{"compound": "YTi2O5F", "space_group": "P2_1/m", "method": "r²SCAN", "frequency of the highest optical mode at q = 0 neglecting LO–TO splitting [cm⁻¹]": 810, "position of the strongest Raman peak between 120 and 400 cm⁻¹ [cm⁻¹]": 173, "Raman scattering efficiency of the strongest peak in the 120–400 cm⁻¹ range [10⁻⁹ per cm and steradian]": 680.4, "combined scattering efficiency of all Raman peaks from 120 to 400 cm⁻¹ (longitudinal optical phonons omitted) [10⁻⁹ per cm and steradian]": 1975.3, "integrated intensity of the strongest Raman peak between 120 and 400 cm⁻¹ relative to the whole spectrum [%]": 23}
{"compound": "antimony trifluoride", "space_group": "P6_3", "method": "r2SCAN+rVV10", "frequency of the highest optical mode at q = 0 neglecting LO–TO splitting [cm⁻¹]": 558, "position of the strongest Raman peak between 120 and 400 cm⁻¹ [cm⁻¹]": 214, "Raman scattering efficiency of the strongest peak in the 120–400 cm⁻¹ range [10⁻⁹ per cm and steradian]": 68.3, "combined scattering efficiency of all Raman peaks from 120 to 400 cm⁻¹ (longitudinal optical phonons omitted) [10⁻⁹ per cm and steradian]": 167.5, "integrated intensity of the strongest Raman peak between 120 and 400 cm⁻¹ relative to the whole spectrum [%]": 15}
{"compound": "HfTiH3", "space_group": "Cmmm", "method": "r²SCAN", "frequency of the highest optical mode at q = 0 neglecting LO–TO splitting [cm⁻¹]": 1382, "lowest optic-mode frequency ω_opt,min [cm⁻¹]": 118, "ν(H) for oscillation in unison with its own images [cm⁻¹]": 1230}
{"compound": "Li2MgSnS4", "space_group": "I-4", "method": "r²SCAN", "frequency of the highest optical mode at q = 0 neglecting LO–TO splitting [cm⁻¹]": 367, "position of the strongest Raman peak between 120 and 400 cm⁻¹ [cm⁻¹]": 339, "Raman scattering efficiency of the strongest peak in the 120–400 cm⁻¹ range [10⁻⁹ per cm and steradian]": 815.0, "combined scattering efficiency of all Raman peaks from 120 to 400 cm⁻¹ (longitudinal optical phonons omitted) [10⁻⁹ per cm and steradian]": 1653.0, "integrated intensity of the strongest Raman peak between 120 and 400 cm⁻¹ relative to the whole spectrum [%]": 46}